{"formula": "BiSbTe2Se", "sg": "R3m, No. 160", "case": "two-dimensional (2D) nanosheet, number of layers: 2", "xc": "LDA+SOC", "remark": "doubtful", "work function φ [eV]": 5.63}
{"formula": "TaW3S8", "case": "sheet", "xc": "GGA-PBEsol", "work function φ [eV]": 5.82}
{"formula": "cupric selenide", "sg": "P4/nmm, No. 129", "case": "two-dimensional (2D) nanosheet, layer number N = 1", "xc": "PBE+D3(BJ)", "work function φ [eV]": 5.60}
{"formula": "GST-124", "case": "gallium dopant on a germanium site in a sheet, 1/4 substitution", "xc": "HSE", "work function φ [eV]": 4.66}
{"formula": "iridium ditelluride", "case": "(100) slab, t ≈ 10 Å, outermost Te atoms replaced with S", "xc": "GGA-PBE", "work function φ [eV]": 5.26}
{"formula": "HfTiCSi", "sg": "Pmn21", "case": "(100) surface, 7.6 Å film", "xc": "r²SCAN", "work function φ [eV]": 3.16}
{"formula": "TaWS2Te2", "sg": "Cm", "case": "sheet, 1 layer", "xc": "rev-vdW-DF2", "remark": "doubtful", "work function φ [eV]": 5.72}
{"formula": "Mn-Pt compound Mn3Pt", "sg": "P6_3/mmc, No. 194", "case": "(0001) slab, thickness t = 5.9 Å", "xc": "DFT-LDA", "remark": "doubtful", "work function φ [eV]": 5.54}
{"formula": "TiPtSi (titanium platinum silicide)", "sg": "Pnma, No. 62", "case": "(010) slab, thickness t = 5.7 Å", "xc": "HSEsol", "work function φ [eV]": 4.60}
{"formula": "vanadium(IV) oxide", "case": "(100) slab, t ≈ 11 Å, outermost O atoms replaced with Se", "xc": "PW91", "work function φ [eV]": 5.14}
{"formula": "(110)-oriented TiTaGe2Si2 surface", "sg": "F222, No. 22", "case": "thickness t = 4.2 Å", "xc": "r²SCAN", "work function φ [eV]": 4.48}
{"formula": "GeBiSbTe4", "case": "gallium dopant on a germanium site in a sheet, 1/4 substitution", "xc": "DFT-LDA", "remark": "doubtful", "work function φ [eV]": 5.07}